First-principles data

Q: What does PET-MAD-S 1.6+D3(BJ) (machine-learned potential) give for hexagonal LuHBrI (space group P6_3mc, no. 186)?
A: The compression modulus is 32 GPa.

Task: estimate the LDA result for trigonal scandium indium yttrium nitride Sc3In2YN6 (space group P-3m1, no. 164).
Answer: atomic volume 11.9 Å^3/atom

Q: What does HSEsol give for tetragonal scandium iridium nickel boride ScIr2NiB (space group P4/mmm, no. 123)?
A: The atomic volume is 12.8 Å^3/atom.

Task: estimate the evGW0@r2SCAN result for tetragonal cesium lithium iodide CsLiI2 (space group P4/nmm, no. 129) (ε_[001] = -3%, uniaxial).
Answer: computed minimum direct band gap 6.488 eV

Q: What does rVV10 give for rhombohedral lutetium lead iodide Lu2PbI2 (space group R-3m, no. 166) ((0001) biaxial strain, ε = -1.5%)?
A: The DOS within ~0.2 eV of E_F is 0.202 states/eV per atom, the energy difference ΔE with respect to the unstrained lattice is 3.303 meV/atom and the average in-plane normal stress (+ tensile, − compressive) is -0.922 GPa.

Task: estimate the SCAN+rVV10 result for rhombohedral Al2MgSiO6 (space group R-3, no. 148).
Answer: formation energy -3.17 eV per atom

Task: estimate the WC result for monoclinic Ag4AuSn intermetallic (space group C2, no. 5) (remark: doubtful: it includes the strain energy of another functional's geometry).
Answer: energy relative to the composition-weighted average of Au5Sn and Ag5Sn in their R32 forms -23.53 meV/atom

Q: What does PBEsol give for In2ScAl2N5 (space group R3m) (remark: without LO-TO splitting)?
A: The highest optical phonon frequency at Γ is 790 cm⁻¹.

Q: What does PBEsol give for tetragonal tungsten zinc silicide W2ZnSi3 (space group P4mm, no. 99) (remark: without LO-TO splitting)?
A: The highest optical phonon frequency at Γ is 390 cm⁻¹.

Q: What does BEEF-vdW give for Ti2Cd (space group I4/mmm) (remark: without LO-TO splitting)?
A: The highest optical phonon frequency at Γ is 266 cm⁻¹.

Task: estimate the rigid-ion Morse (force field) result for tetragonal barium titanium oxide Ba3Ti2O7 (space group I4/mmm, no. 139) (remark: without LO-TO splitting).
Answer: highest optical phonon frequency at Γ 696 cm⁻¹

Task: estimate the PBEsol result for SrLaSi2 (space group Cmcm).
Answer: DOS within ~0.2 eV of E_F 0.642 states/eV per atom, shear modulus (VRH average) 39.18 GPa, modulus of elasticity (Hill average) 94.21 GPa, Poisson's ratio from the Hill-averaged bulk and shear moduli 0.202, longitudinal sound velocity v_l (polycrystalline) 4.822 km s⁻¹ and transverse acoustic velocity v_T in polycrystalline form 2.946 km s⁻¹